First-principles data

Formula & Symmetry & Case & Theory & Remark & Result \\
\hline
GaSiTe & P63mc & - & the RPA on parting layers (on PBEsol's orbitals, with r2SCAN+D4's spacing and relaxation) & - & exfoliation energy by the RPA 14.0 meV/Å² \\
tetragonal MgNiPt2 & P4/mmm & neutral Mg-site vacancy (V_Mg), Mg-rich & r2SCAN meta-GGA & - & formation energy 2.98 eV \\
trigonal Nd2O3 & P-3m1 & - & r2SCAN meta-GGA & 4f moments left out & magnetic moment 0.00 μB per atom \\
rhombohedral Nb7C6 & R-3 & single oxygen impurity atom & r2SCAN meta-GGA & - & heat of solution of O on C's site -1.91 eV; heat of solution of O on C's site at saturation 1.64 eV; change of volume by one atom of O on C's site -1.5 Å³ \\
Nb7Mo2O9 & P4/mmm & - & r2SCAN meta-GGA & - & density 7.38 g/cm³; cohesive energy 6.59 eV/atom; states at Fermi level 0.278 per eV per atom \\
tetragonal Mg2Pt4Si & P4/mmm & - & r2SCAN meta-GGA & - & shear modulus 70 GPa; Young's modulus 184 GPa \\
orthorhombic MgBeSe2 & Pna21 & - & r2SCAN+rVV10 & - & density 3.75 g/cm³; energy above competing phases 45 meV/atom; cohesive energy 3.94 eV/atom \\
Bi2TeO6 & P321 & - & r2SCAN meta-GGA & - & density 7.88 g/cm³; energy above competing phases -20 meV/atom; cohesive energy 3.91 eV/atom \\